DFT results

Task: estimate the DFT (r2SCAN) result for a carbon-for-nitrogen substitution (site 4 of 8) in monoclinic ordered Ga0.375Al0.625N in Cm, No. 8 (with 12.5% carbon).
Answer: computed largest gap near EF 2.322 eV and computed electronic gap between occupied and empty levels 0.000 eV

Q: What does DFT (r2SCAN) give for a neutral boron-on-gallium antisite defect (site 1 of 2) in monoclinic Ga2BP3 in Cc, No. 9 (supercell of 36 atoms)?
A: The computed largest gap near EF is 1.328 eV and the computed electronic gap between occupied and empty levels is 1.328 eV.